Simulation summary

- a-In–Ga–Zn–O with cation ratio In:Ga:Zn = 4:2:3, In atom (bonded to 5 O at 2.05 to 2.19 Å), defect-free quenched configuration #5: LAK on r2SCAN geometries (remark: such values missed their lab check, which had only other elements; a learned potential made the glass) C_Q(¹¹⁵In) 183 MHz
- bare, unpassivated (100) MgO, surface O atom (bonded to H and 5 Mg; donating 2 H bonds to O; 0.2 Å above the adsorbate-free surface's top heavy atom) beside reacted acetylacetone (enol) (split into C5H7O2 (on Mg) and H (on O)), coverage = 0.71/nm2: r2SCAN ΔSCF on r2SCAN+rVV10 geometries (remark: other products may be lower) E_B(O 1s) (adsorbate-free surface E_vac = 0, calibrated to one experimental line) 536.24 eV, O 1s core-level shift with respect to the substrate line 2.37 eV, O 1s BE shift from the substrate line (initial-state part only) 1.84 eV, screening component of the substrate-referenced oxygen 1s binding-energy shift 0.53 eV
- (2×1) Si(100) with H on every dimer atom, one each, after 6.8 nm⁻² of the H is displaced by Br, A = 1.18 nm² per surface cell: r2SCAN+rVV10 pre-modification mean Bader charge of surface Si that becomes bonded to 1 added Br 0.68 e, avg. Bader partial charge, surface Si carrying 1 added Br, after modification 0.64 e, initial mean bond distance to back-bonded Si neighbours, intact bonds, for surface Si that takes up 1 added Br 2.373 Å, mean Si–Si back-bond length after modification, intact back bonds of surface Si bonded to 1 added Br 2.374 Å
- the gas-phase silylation Zn(CH3)2 + SiH4 → Zn(SiH3)(CH3) + CH4: ωB97M-V//ωB97X-D3(BJ) (remark: not checked against measurements) ΔH‡ (298 K, singlet path, vs. separated reactants) 185.6 kJ mol⁻¹
- the reaction H2* + Cl* → HCl* + H* on β-Mo2N(001): non-spin-polarized r2SCAN+rVV10//rev-vdW-DF2 (remark: the same calculation in rev-vdW-DF2 missed its lab check; these minima needn't be the lowest) E_TS − E_min, with min the local minimum just before the transition state 1.886 eV, intrinsic reverse barrier from the local minimum adjoining the transition state on the product side 0.030 eV
- lithium copper phosphide (LiCu2P2) [#139], r²SCAN geometry: LAK product of bulk resistivity and electron mean free path for current along a, with constant mean free path 17.6 ×10⁻¹⁶ Ω m², c-axis ρ₀λ figure of merit in the constant-mean-free-path approximation 16.5 ×10⁻¹⁶ Ω m², ρλ (constant λ, from direction-averaged σ) 17.2 ×10⁻¹⁶ Ω m²
- the aqueous cleavage of the Si-C bond of SiF3-CH3 (a cluster model of a low-k organosilicate) by water (helped by ethylenediamine), 3 further explicit waters, etchant at 1 mol/L, associative path: ωB97M-V/SMD//B3LYP-D4 (remark: this method missed its lab check) gas-phase ΔE_el part of the activation Gibbs energy at 25 °C 169.6 kJ mol⁻¹, implicit solvation term in ΔG‡ (25 °C) -34.3 kJ mol⁻¹, ZPE part of the Gibbs barrier (25 °C) -6.3 kJ mol⁻¹, finite-temperature enthalpy correction to the Gibbs free energy barrier (without ZPVE) at 25 °C -5.6 kJ mol⁻¹, activation entropy term −TΔS‡ at 25 °C 13.4 kJ mol⁻¹
- α-cristobalite SiO2(101) surface with 4.9 single silanol groups per nm², band of the skeletal bend at Hf bonded to three N and two O (mixed with the skeletal bend at N bonded to two C and Hf; torsion of CH3 bonded to N; one mode per cell) at the reacting site after the step O-H* + Hf(NEtMe)4 → O-Hf(NEtMe)3* + HNEtMe, A_cell = 1.6 nm²: r2SCAN+rVV10 (remark: not checked against measurements; the product may have lower forms; less sure, as it couples to atoms that were held) out-of-plane IR intensity per cell 3.6 km/mol
- gaseous Cr(O)H2, name: dihydridooxochromium: ωB97M-V//ωB97X-D3(BJ) (remark: not checked against measurements) AEA 2.13 eV
- gas-phase transition state leading from Mo(CO)5 and CH3CH2I to the oxidative-addition product Mo(C2H5)I(CO)5, on the singlet potential energy surface: ωB97X-D3(BJ) absolute value of the imaginary frequency 397 cm-1, sum of Hirshfeld charges on the atoms of the first reactant -0.05 e
- BHF on Mo(110): r2SCAN+rVV10//rev-vdW-DF2 (remark: the same calculation in rev-vdW-DF2 missed its lab check) formation energy E_f with respect to gaseous BH3, HF and H2 -3.26 eV
- the reaction CH2CCH2* → CH2CCH* + H* on Ru(10-11): r2SCAN+rVV10//rev-vdW-DF2 (remark: the same calculation in rev-vdW-DF2 missed its lab check) intrinsic activation energy of the surface step, from the adsorbed reactant 0.22 eV, energy of the activated complex relative to the reactant in the gas phase -3.05 eV
- the reaction cyclo[CH(O)CHCHCHCH]* + O* → cyclo[CCH(O)CHCHCH]* + OH* on Rh(211): RPBE//rev-vdW-DF2 E_a relative to separately adsorbed reactants 1.99 eV
- clean CoSi2(111) surface with Si–Co–Si trilayer termination, C atom (bonded to 2 H and O, and to Si of the surface) of intact adsorbed HCHO, coverage = 0.91/nm2: r2SCAN ΔSCF on r2SCAN+rVV10 geometries (remark: not checked against measurements) chemical shift of the carbon 1s binding energy relative to carbon bound to 2 H and O in HCHO vapour, after adding the work function that the surface has before adsorption -4.35 eV, initial-state part of the C 1s shift (relative to C bonded to 2 H and O in gaseous HCHO, after adding the adsorbate-free surface's work function) -0.09 eV, final-state (screening) part of the C 1s shift (relative to C bonded to 2 H and O in gaseous HCHO, after adding the adsorbate-free surface's work function) -4.26 eV
- Co at the Ru(0001)/bcc Ta(110) coincidence interface, 1 solute per 0.76 nm², 6:5 surface unit cell match, twist angle 19.5°, Ta strain 0.2% and -1.8%: r2SCAN (remark: not checked against measurements; an idealized interface, with no sites tried inside the Ta) min E_seg vs. substitutional solute in bulk Ru (E_seg < 0: segregation favored) -0.29 eV
- bond scission of adsorbed CH3CHO that gives CH3CO* and H* on iridium (111): harmonic transition-state theory on optB88-vdW//rev-vdW-DF2 (remark: the same calculation in rev-vdW-DF2 missed its lab check on barriers; the saddle is mainly another motion than the bond's breaking) decadic logarithm of the forward rate coefficient in s⁻¹ at 200 °C 11.6, decadic logarithm of the forward rate coefficient in s⁻¹ at 300 °C 11.8, decadic logarithm of the forward rate coefficient in s⁻¹ at 400 °C 11.9, log10 of the backward rate constant in site⁻¹ s⁻¹ at 300 °C and unit coverages 2.5, log10 of the reaction probability per gas-surface collision at 300 °C 0.0